Calculated properties

r2SCAN+rVV10 gives the reaction N-H* + Si2Cl6 → N-Si(SiCl3)Cl2* + HCl (first ligand exchange; SiCl3 = trichlorosilyl) on Si(100)-(2×1), with one NH2 and one H on each dimer, and every NH2 on the same side of the row (1.18 nm² cell) a change in outward dipole moment per cell from the initial surface to the transition state of -0.59 e Å, a q_Hirshfeld(reacting H) at the TS of 0.08 e, a q_Hirshfeld(reacting Si) at the TS of 0.27 e, a q_Hirshfeld(reacting Cl) at the TS of -0.14 e and a change in outward dipole moment per cell from the pre-reaction to the post-reaction surface (any gaseous product removed) of -0.27 e Å.
r2SCAN+rVV10 gives the etch step (*O)3Si(NH2) + HCl(g) → (*O)2SiCl(NH2) + *OH (HCl breaking the Si-O back bond) on hydroxylated (101) face of α-cristobalite (SiO2) bearing 4.9 Q³ silanols per nm² (simulation cell of 1.63 nm²) an outward dipole moment of the cell with the products adsorbed, relative to the unreacted surface of -0.12 e Å.